formula	space group	functional	remark	bulk modulus divided by modulus of rigidity	longitudinal elastic wave velocity (v_l) [km/s]	transverse sound velocity [km/s]	average elastic wave velocity v_m [km/s]	θ_D [K]	minimal lattice thermal conductivity (k_min) [W/m-K]
La2Mg4CuAg intermetallic	Amm2	DFT-r2SCAN	metallic, and in good metals electrons carry most of the heat	1.90	4.20	2.34	2.60	267	0.59
CaY6S8	Fm-3m	DFT-r2SCAN	metallic, and in good metals electrons carry most of the heat	1.59	6.16	3.60	3.99	421	0.93
BiVO4 (bismuth vanadium oxide)	C2	DFT-r2SCAN	-	1.11	2.95	1.88	2.07	248	0.60
Rh3Pt4	Immm	DFT-r2SCAN	metallic, and in good metals electrons carry most of the heat	2.35	4.57	2.38	2.66	324	0.87
Ag2 Mg1 Se4 Si1	I-42m	r2SCAN+rVV10	-	4.13	3.92	1.67	1.89	193	0.48
NiTi2Te4	C2/m	DFT-r2SCAN	metallic, and in good metals electrons carry most of the heat	1.35	3.72	2.27	2.51	262	0.56
SrAlSi5O2N7	P1	DFT-r2SCAN	-	2.03	8.77	4.78	5.33	690	1.9
Ba1 Mn1 O8 P2	C2/m	r2SCAN+U	-	1.49	6.01	3.57	3.95	500	1.3
IrAuZn2	P4/mmm	DFT-r2SCAN	metallic, and in good metals electrons carry most of the heat	2.82	4.28	2.10	2.36	289	0.80
Ag1 O6 Sb1 Sr3	R-3c	DFT-r2SCAN	-	2.06	5.31	2.89	3.22	390	1.0
FeV4O12	P1	r2SCAN+U	-	1.74	5.08	2.90	3.22	398	1.0
Ag3MgF6 (silver magnesium fluoride)	P21/c	DFT-r2SCAN	-	4.37	4.08	1.71	1.93	243	0.74
NiAlON	P4/nmm	DFT-r2SCAN	-	2.88	7.65	3.73	4.19	576	1.8
Y2CuO4 (yttrium copper oxide)	I4/mmm	DFT-r2SCAN	-	2.34	6.55	3.42	3.82	493	1.4
FeNi2Pt	P4/mmm	DFT-r2SCAN	metallic, and in good metals electrons carry most of the heat	2.06	5.39	2.93	3.27	422	1.2
Nb4FeNi intermetallic	P4/mcc	DFT-r2SCAN	metallic, and in good metals electrons carry most of the heat	3.15	5.61	2.65	2.98	355	0.97